Compound	System	Method	Remark	Result
dangling bond of C3≡Si• type near the SiO2 interface with both polar faces of 4H-SiC (model 3)	0.6 Å into the 4H-SiC from interface 1, the Si face, (0001), of 4H-SiC against SiO2, total charge +1, reaction: Si-H + H on an anion → bare Si + H2	r²SCAN + transition-state theory with a kT/h prefactor	one path at one site in one model; the reactants have a lower arrangement; the same calculation in HSE06 missed its lab check	log10 kf (kf in s⁻¹, ZPE-corrected) at 125 °C 5.9; log10 kf (kf in s⁻¹, ZPE-corrected) at 400 °C 9.0
O vacancy in the vicinity of the a-InGa3Zn2O8/a-Al2O3 interface	1.9 Å into the amorphous Al2O3 from interface 2, total charge +2, reaction: H in the O vacancy + H on a nearby anion → the vacancy + H2	HSE06 + transition-state theory with a kT/h prefactor	one path at one site in one model; not checked against measurements	log10 kf (kf in s⁻¹, ZPE-corrected) at 125 °C -0.1; log10 kf (kf in s⁻¹, ZPE-corrected) at 400 °C 5.5; log10(k_rev/s⁻¹) with zero-point energy correction at 125 °C 5.1; log10(k_rev/s⁻¹) with zero-point energy correction at 400 °C 8.6